Computed values

rev-vdW-DF2 predicts that the splitting of surface-bound H2O2 into 2 surface-bound OH fragments on the (110) face of molybdenum already carrying 3.6 PF3 per square nanometer (A = 1.12 nm²) (remark: this method missed its lab check on clean surfaces' barriers; a lower path, on which other bonds change too, may exist; no saddle, as the path falls straight to the products; a reactant or product has no intact minimum) has an energy of the proposed path's top above the separately adsorbed products of 5.58 eV and an energy of the proposed path's top relative to the gas-phase reactant of -1.01 eV. RPBE//rev-vdW-DF2 predicts that the reaction O3* → O2* + O* on Rh(211) precovered with 1.7 (Cp) per nm² (1.78 nm² cell) (remark: it may split as it lands; the search may have missed a lower arrangement of the layer; no saddle was found on the path) has an energy of the proposed path's top above the separately adsorbed products of 2.75 eV. rev-vdW-DF2 predicts that the reaction O3* → O2* + O* on Ir(111) precovered with 2.9 PF3 per nm² (1.03 nm² cell) (remark: this method missed its lab check on clean surfaces' barriers; no saddle, as the path falls straight to the products; the top lies below the separated reactants or products) has an energy of the proposed path's top above the separately adsorbed products of 2.07 eV and an energy of the proposed path's top relative to the gas-phase reactant of -2.69 eV. rev-vdW-DF2 predicts that the reaction AlH(CH3)2* → AlH(CH3)* + CH3* on Al-terminated γ-TiAl(110) precovered with 3.7 CH3CH(CH3)O per nm² (1.37 nm² cell) (remark: this method missed its lab check on clean surfaces' barriers; the layer rearranges into a higher form than its reference, and a lower one may exist; the search may have missed a lower arrangement of the layer; the barrier may be far too high, as the top wasn't joined to the reactant; no saddle, as the path falls straight to the products; further bonds break past the saddle) has an energy of the proposed path's top above the separately adsorbed products of 1.44 eV. optB88-vdW//rev-vdW-DF2 gives the elementary step Si3H8* → SiH3SiHSiH3* + H* on the Si termination of NbSi2(10-12) at 6.5 nm⁻² Br precoverage (A = 1.53 nm²) (remark: the same calculation in rev-vdW-DF2 missed its lab check on clean surfaces' barriers; the surface itself rearranges; the layer rearranges into a higher form than its reference, and a lower one may exist; an adsorbed state may be short-lived; the barrier may be far too high, as the top wasn't joined to the reactant; getting through the layer probably has a higher barrier; no saddle, as the path falls straight to the products) an energy of the proposed path's top above the separately adsorbed products of 1.00 eV.